Calculated properties

Crystal & Symmetry & System & Functional & Mean outward shift of the defect site's first shell of neighbours [Å] & Largest shift of a host atom [Å] \\
\hline
triclinic Sn₃Ge₉Si₂ & P1 & neutral Ge vacancy (site 8 of 9), 28-site supercell & r²SCAN & -0.403 & 0.841 \\
WPt6Ni & P4/mmm & neutral Ni vacancy, 32-atom cell & GGA-PBEsol & -0.008 & 0.038 \\
hexagonal Hf₃Zr₃CoSb₂ & P-62m & neutral Zr vacancy, 27-site supercell & r²SCAN & -0.013 & 0.083 \\
cubic NiSn₂ & Fm-3m & neutral Ni vacancy, 24-site supercell & r²SCAN & -0.031 & 0.031 \\
monoclinic CdHgSSe & Cm & neutral antisite Cd on the Hg sublattice (next to 3 S and 1 Se), 32-site supercell & HSE & -0.013 & 0.021 \\
monoclinic Hf₃VS₈ & P2/m & neutral S vacancy (site 2 of 4), 24-site supercell & r²SCAN+D3(BJ) & 0.055 & 0.060 \\
monoclinic In₂AlAsSb₂ & Pm & neutral antisite Al on the As sublattice (next to 2 Al and 2 In), 24-site supercell & r²SCAN & 0.007 & 0.147 \\
tetragonal Na₂BeGeSe₄ & I-4 & neutral Na vacancy (site 2 of 2), 32-site supercell & r²SCAN & -0.132 & 0.444 \\
MgHfPt14 & P4/mmm & neutral Pt vacancy (site 1 of 5), 32-atom cell & r²SCAN & -0.040 & 0.069 \\
tetragonal Sc₃ZrSb₂ & P-4m2 & neutral antisite Zr on the Sb sublattice, 24-site supercell & r²SCAN & -0.036 & 0.117 \\
Ta3Ru4Cu & Pmmm & neutral Ru vacancy (next to 2 Cu, 6 Ru and 6 Ta), 32-atom cell & r²SCAN & -0.035 & 0.091 \\
rhombohedral SrIrZnGa & R3m & neutral Sr vacancy, 32-site supercell & r²SCAN & -0.015 & 0.617 \\